Computed values

As2Cu8P (space group Immm) | r²SCAN | interband ε2 (3 eV): 12 | interband ε2 (5 eV): 7.8
Al5Ir4Pd (space group P4/mmm) | r²SCAN | interband ε2 (0.5 eV): 29 | interband ε2 (0.75 eV): 24 | interband ε2 (1 eV): 42 | interband ε2 (1.25 eV): 32 | interband ε2 (1.5 eV): 19 | interband ε2 (2 eV): 12
Sr2Ag4In3Al (space group P-4m2) | r²SCAN | interband ε2 (3 eV): 4.8 | interband ε2 (5 eV): 4.1
CaGaIn (space group P-6m2) | r²SCAN | interband ε2 (0.5 eV): 6.0 | interband ε2 (0.75 eV): 5.1 | interband ε2 (1 eV): 6.2 | interband ε2 (1.25 eV): 19 | interband ε2 (1.5 eV): 26 | interband ε2 (2 eV): 56